crystal  system  functional  remark  mean bond distance of the stretching bonds [Å]
(101) surface of α-cristobalite SiO$_2$ with 4.9 Q³ silanols/nm²  band of the Hf-N stretch of NH2 bonded to Hf (mixed with the motion of the slab's own bonds; one mode per cell) at the reacting site after the step O-HfCl3* + NH3 → O-HfCl2(NH2)* + HCl (earlier: HfCl4 binds at O-H and loses Cl as HCl), cell area 1.6 nm²  rev-vdW-DF2  the product may have lower forms  2.066